First-principles data

Calculations on the reaction Mo(CH3C(CH2)(CH3)N)((CH3)3CN)(N(CH3)2)2* → Mo((CH3)3CN)(N(CH3)2)2* + CH3C(CH2)(CH3)N* on Mo(321) with rev-vdW-DF2 yield a length of the breaking Mo-N bond in the transition state of 2.88 Å, a magnitude of the imaginary vibrational wavenumber at the saddle point, slab kept rigid of 63 cm⁻¹, a Q_ads^TS (Bader, net) of -2.20 e and a zero-point energy contribution to the forward activation barrier of -0.05 eV.